Computed values

According to DFT (r2SCAN), BaAs2O6 in P63/mcm has a theoretical band gap of 4.30 eV.
At the DFT (r2SCAN) level, CaRu2GeAs in I4mm shows a Vzz at the Ca nucleus of -2.89 ×10²¹ V/m², a Ca quadrupolar asymmetry parameter ηQ of 0.00, a Ca quadrupolar coupling constant CQ (absolute value) of 2.85 MHz, a highest NQR transition frequency for Ca of 0.611 MHz, a Vzz at the Ru nucleus of 3.72 ×10²¹ V/m² and a Ru quadrupolar asymmetry parameter ηQ of 0.22.
At the r2SCAN+rVV10 level, C4H9CaCl2N3O11 in P-1 shows an energy above the hull (EAH) of 613 meV atom⁻¹, a cohesive energy per atom of 4.05 eV per atom and a density of 2.10 g/cm³.
At the DFT (r2SCAN) level, scheelite EuVO4 shows a μ_Eu of 5.98 μ_B and a μ_O of -0.03 μ_B.